Calculated properties

Compound  Space group  System  Method  Remark  Result
isolated Zr⁰–Rh⁰ atom pair  -  energies in the center-of-mass system, classical scattering by the repulsive branch of the lowest state identified  scalar-relativistic CCSD(T)  not checked against measurements  σMT(E = 100 eV) 4.42 Å²; σMT(E = 300 eV) 2.99 Å²; σMT(E = 1000 eV) 1.76 Å²; σMT(E = 3000 eV) 0.929 Å²
clean Ru(101̄0) surface  -  reaction BuSH → SBu* + H* (by S-H scission; BuSH = butanethiol), 10 Pa gas pressure, 0.92 nm² cell  transition-state theory on r²SCAN+rVV10  this method missed its lab check on sticking probabilities; an upper limit; no saddle was found; r2SCAN+rVV10's magnetism here may be an artefact  base-10 logarithm of the reactive sticking coefficient, 250 °C 0.0
tetragonal barium metatitanate  P4mm  sodium at the barium position (Na(Ba))  DFT (r2SCAN)  the perfect host is probably unstable at 0 K  Bader charge on Na for defect charge state q = +1 0.90 e; Bader charge on Na for defect charge state q = -1 0.90 e
In-Ga-O in the amorphous phase (In:Ga at. ratio 3:1)  -  O atom (bonded to 2 In and 1 Ga; 3.91 Å from the defect) at interstitial H (charge -1; as H on metal; nearest metals In at 1.8 Å, In at 2.0 Å, Ga at 3.3 Å, Ga at 3.4 Å and Ga at 3.5 Å)  HSE06 on r²SCAN geometries  such values missed their lab check; a learned potential made the glass; usually not the lowest form at this charge; includes a lasting rearrangement of the glass  ¹⁷O C_Q 5.50 MHz
indium gallium zinc oxide  P2/m  manganese at the gallium position (Mn(Ga)), Ga and Zn ordered in rows, charge 0, spin 2, about Cs symmetry, nucleus: Mn with 5 O at 1.90 to 1.97 Å, part of the defect and with the most spin  hybrid DFT (HSE06)  transition-metal guests' couplings missed their lab check; the orbital term is left out, and may be large  smallest-magnitude principal value of the ⁵⁵Mn hyperfine tensor -95.0 MHz; ⁵⁵Mn A-tensor principal component (middle by magnitude) -103 MHz; largest-magnitude principal value of the ⁵⁵Mn hyperfine tensor -199 MHz; core-polarisation part of the ⁵⁵Mn Fermi contact term -240 MHz
oxygen interstitial (O_i) in a-In-Ga-Zn-O with In:Ga:Zn = 2:1:1  -  at a site where it rests at charge 0 as a peroxide ion, with O bonded to In at 2.25 Å, In at 2.38 Å, In at 2.43 Å, and O bonded to In at 2.27 Å, Ga at 2.34 Å, In at 2.47 Å, Fermi level at the conduction band minimum, against ½O2  hybrid DFT (HSE06)  a learned potential made the glass; not checked against measurements, and a related check on crystals missed; a single hole may be bound too weakly; one site in one model; includes a lasting rearrangement of the glass  formation energy at charge -1 0.23 eV
Al vacancy on the Al/Zr-terminated (001) surface of CrB-type ZrAl  -  without surface reconstruction  DFT (r2SCAN)  not checked against measurements; may include the magnetism of the slab's underside; this ideal face wouldn't be stable in equilibrium  300 °C effective formation energy referred to the bulk crystal at stoichiometry 0.63 eV
the aqueous reaction CH3C(O)OOH + SiF(OH)(SiH3)2 → CH3COOH + SiF(OH)(SiH3)(OSiH3)  -  undissociated molecules at 1 mol/L in pure water, no explicit solvent  r²SCAN-D4/SMD//B3LYP-D4  checked against only a few measurements  Gibbs free energy of reaction at 25 °C -530.6 kJ/mol